Simulation summary

Crystal	System	Functional	Remark	Arrhenius activation energy of molecular desorption at 250 °C [eV]	log10 of the frequency factor for molecular desorption in s⁻¹ at 250 °C	log10 of the rate constant for non-dissociative desorption in s⁻¹ at 150 °C	log10 of the rate constant for non-dissociative desorption in s⁻¹ at 250 °C
bare Ru(0001)	tricarbonyl(trimethylenemethane)ruthenium adsorbed on a full inhibitor layer of benzenethiol (bound by PhSH → C6H5S* + ½ H2; 1.9 per nm²), 1.57 nm² cell	transition-state theory on r2SCAN+rVV10	not checked against measurements; with estimated vibrations	0.52	17.6	11.3	12.5